Simulation summary

Crystal; System; Functional; d(C–As) at the TS (bond formed) [Å]; d(Cl–Ga) at the TS (bond formed) [Å]; R(C-Cl) in the transition-state geometry, bond broken [Å]; Lower bound on the TS imaginary frequency [cm⁻¹]
adsorbate-free GaAs(001) with the c(4×4)α structure; "reaction CCl4(g) → CCl3* + Cl* (dissociative adsorption; CCl3 goes to the As atom and Cl to the Ga atom) at the two atoms of one dimer (bare Ga and bare As), the dimer is the middle one of its block, 1.28 nm² cell"; r2SCAN+rVV10; 4.22; 2.36; 2.21; 253